Simulation summary

With HSE06 hybrid DFT, we obtain for lead replacing tin (PbSn) (site 2 of 2) in CaPd12Sn3 (P4/mmm, no. 123) (sublattice concentration 1/6) a ΔE_sub of 0.78 eV. Calculations on the (11-20) surface of PtNi3 (R-3m) (5.2 Å film) with DFT-LDA yield a work function Φ of 4.75 eV. With HSE06 hybrid DFT, we obtain for Zr2PtGa2 (100) (P4/mbm, no. 127) (13.0 Å thick layer) a D(E) averaged from about 0.2 eV below to about 0.2 eV above EF of 0.423 states/eV per atom. Calculations on CmAs (001) (Fm-3m, no. 225) (8.7 Å thick layer) with r2SCAN meta-GGA yield a magnetization M of 3.50 μB per atom. With HSE06 hybrid DFT, we obtain for ordered Hf0.5Ti0.5WO4 (Cm, no. 8) (remark: doubtful: it includes the strain energy of another functional's geometry) a mixing energy relative to HfWO4 and TiWO4 in the C2/m structure of 11.29 meV per atom. Calculations on lead replacing arsenic (PbAs) in lautite (CuAsS) (sublattice concentration 1/16) with TM (remark: doubtful: it includes the strain energy of another functional's geometry) yield a ΔE_sub of 0.17 eV. Calculations on antimony replacing silicon (SbSi) (4-fold site) in Si5C3 (I-42m, no. 121) (10% Sb doping) with WC yield a computed energy of the lowest unoccupied state relative to the highest occupied state of 0.000 eV. With rev-vdW-DF2, we obtain for ZrPdAg (11-20) (P63/mmc, no. 194) (9.4 Å thick layer) (remark: doubtful: it includes the strain energy of another functional's geometry) a surface formation energy of 1.61 J/m2. Calculations on Mo4Cr (110) (I4/m, no. 87) (14.6 Å thick layer) with HSE06 hybrid DFT yield a D(E) averaged from about 0.2 eV below to about 0.2 eV above EF of 0.579 states/eV per atom. Calculations on antimony replacing tin (SbSn) in Cs2SnHgBr6 (Fm-3m, no. 225) (sublattice concentration 1/4) with r2SCAN meta-GGA (remark: doubtful: the k-mesh, or the interpolation on it, may be too coarse) yield a ΔV/V (per-atom volumes) of 1.001 %. With r2SCAN meta-GGA, we obtain for fluorine replacing oxygen (FO) (next to 3 Cd and 1 Cu) in CuCdZn2O4 (P3m1, no. 156) (25% F doping) a D(E) averaged from about 0.4 eV below to about 0.4 eV above EF of 0.231 states/eV per atom, a net magnetic moment of the simulation cell (spin only) of 0.000 μB and a largest on-site spin moment of 0.000 μB. With r2SCAN meta-GGA, we obtain for PdAuNiSn2 (11-20) (P3m1, no. 156) (8.7 Å thick layer) a surface formation energy of 0.87 J/m2.